ωB97M-V//ωB97X-D3(BJ) predicts that the gas-phase dissociation TaO(NH2)3⁺ → Ta(NH2)3 + O⁺ (remark: not checked against measurements) has a dissociation energy (T = 0 K) of 13.06 eV. ωB97X-D3(BJ) gives gaseous SnF4(CO)⁺ (doublet, in loosely held pieces, cation of: carbonyltetrafluorotin) (remark: DFT may falsely share the charge between the ion's pieces) a zero-point energy of 0.400 eV and a highest harmonic frequency of 2187 cm^-1.